First-principles data

compound & case & theory & remark & result \\
\hline
ZnO (P63mc) with Ga on 1.39% of the Zn sites (5.9×10²⁰ cm⁻³) & periodic array of neutral dopants, at the undoped r2SCAN lattice, no spin-orbit coupling & r2SCAN meta-GGA & not checked against measurements & E$_F$ relative to the CB edge (undoped host, equal number of excess electrons, jellium countercharge) 0.872 eV \\
SnO$_2$ (tetragonal, P42/mnm) with 4.17% Sb occupancy of the Sn site (1.1×10²¹ cm⁻³) & periodic array of neutral dopants, at the undoped r2SCAN lattice, no spin-orbit coupling & HSE06 on r2SCAN geometries & not checked against measurements & E$_F$ relative to the CB edge (undoped host, equal number of excess electrons, jellium countercharge) 1.356 eV \\
InGaZnO4 (R3m) with Si on 11.1% of the Zn sites (1.4×10²¹ cm⁻³) & crystal with Ga and Zn in separate layers, periodic array of neutral dopants, at the undoped r2SCAN lattice, no spin-orbit coupling & LAK on r2SCAN geometries & not checked against measurements & penetration of the Fermi level into the rigid conduction band of the undoped host filled with as many electrons 1.848 eV; rigid-band density of states at the Fermi level of the undoped host at the same electron concentration 3.1e+21 per eV per cm³ \\
β-Ga2O3 (C2/m) with Ge on 1.67% of the Ga sites (6.3×10²⁰ cm⁻³) & periodic array of neutral dopants, site beside 4 O, at the undoped r2SCAN lattice, site symmetry m, no spin-orbit coupling & r2SCAN meta-GGA & not checked against measurements; another form is close in energy, and other methods may prefer it & E$_F$ relative to the CB edge (undoped host, equal number of excess electrons, jellium countercharge) 0.840 eV \\
β-Ga2O3 (C2/m) with F on 2.78% of the O sites (1.6×10²¹ cm⁻³) & periodic array of neutral dopants, site beside 3 Ga (1 of them tetrahedral), at the undoped r2SCAN lattice, site symmetry m, no spin-orbit coupling & HSE06 on r2SCAN geometries & not checked against measurements; another form is close in energy, and other methods may prefer it & E$_F$ relative to the CB edge (undoped host, equal number of excess electrons, jellium countercharge) 1.434 eV \\
InAs (F-43m) with S on 3.7% of the As sites (6.6×10²⁰ cm⁻³) & periodic array of neutral dopants, at the undoped r2SCAN+rVV10 lattice, no spin-orbit coupling & TASK on r2SCAN geometries & not checked against measurements; the Fermi level is uncertain; the sampled k-points may miss some valleys & Fermi energy measured from the bottom of the conduction band 1.312 eV \\
heavily phosphorus-doped Si$_3$Ge (P-4m2, doping concentration 7.5 × 10²⁰ cm⁻³, 2.08% of the Si sublattice) & ordered alloy, periodic array of neutral dopants, site beside 4 Si, at the undoped r2SCAN lattice, site symmetry -42m, no spin-orbit coupling & r2SCAN meta-GGA & not checked against measurements; another form is close in energy, and other methods may prefer it & penetration of the Fermi level into the rigid conduction band of the undoped host filled with as many electrons 0.403 eV; rigid-band density of states at the Fermi level of the undoped host at the same electron concentration 4.2e+21 per eV per cm³ \\
F-doped In$_2$O$_3$ (Ia-3, 4.17% of O sites substituted, 1.9×10²¹ cm⁻³) & periodic array of neutral dopants, at the undoped r2SCAN lattice, no spin-orbit coupling & r2SCAN meta-GGA & not checked against measurements & Fermi energy measured from the bottom of the conduction band 1.688 eV \\
In2O3 (Ia-3) with Cl on 2.08% of the O sites (9.5×10²⁰ cm⁻³) & periodic array of neutral dopants, at the undoped r2SCAN lattice, no spin-orbit coupling & LAK on r2SCAN geometries & not checked against measurements & penetration of the Fermi level into the rigid conduction band of the undoped host filled with as many electrons 1.172 eV; rigid-band density of states at the Fermi level of the undoped host at the same electron concentration 1.6e+21 per eV per cm³ \\
In2O3 (Ia-3) with F on 2.08% of the O sites (9.5×10²⁰ cm⁻³) & periodic array of neutral dopants, at the undoped r2SCAN lattice, no spin-orbit coupling & TASK on r2SCAN geometries & not checked against measurements & penetration of the Fermi level into the rigid conduction band of the undoped host filled with as many electrons 1.110 eV; rigid-band density of states at the Fermi level of the undoped host at the same electron concentration 1.6e+21 per eV per cm³ \\
Sb-substituted Si (Fd-3m, dopant site fraction 3.12%, dopant density 1.5×10²¹ cm⁻³) & periodic array of neutral dopants, at the undoped r2SCAN lattice, no spin-orbit coupling & TASK on r2SCAN geometries & not checked against measurements & penetration of the Fermi level into the rigid conduction band of the undoped host filled with as many electrons 0.361 eV; rigid-band density of states at the Fermi level of the undoped host at the same electron concentration 7.6e+21 per eV per cm³ \\
ZnO (P63mc) with In on 6.25% of the Zn sites (2.6×10²¹ cm⁻³) & periodic array of neutral dopants, at the undoped r2SCAN lattice, no spin-orbit coupling & HSE06 on r2SCAN geometries & not checked against measurements & E$_F$ relative to the CB edge (undoped host, equal number of excess electrons, jellium countercharge) 1.854 eV \\